crystal	symmetry	method	result
SrSiTeO6	P-31c	r2SCAN meta-GGA	electrons per atom (filled shells, O 2p) 5.1; band centre from the valence band top (filled shells, O 2p) -2.04 eV
Sc2Mg3Ru	P4/mmm	r2SCAN meta-GGA	mean Bader charge (Sc) 1.35 e; mean Bader charge (Mg) -0.11 e; mean Bader charge (Ru) -2.37 e
ScMg4Pd5	P4/mmm	r2SCAN meta-GGA	energy of formation -0.8 eV/atom
CoMnTe2	P-4m2	r2SCAN+rVV10	states at the Fermi level per eV per atom of its element (Co 3d) 0.61; states at the Fermi level per eV per atom of its element (Mn 3d) 0.17; states at the Fermi level per eV per atom of its element (Te 5s) 0.003; states at the Fermi level per eV per atom of its element (Te 5p) 0.25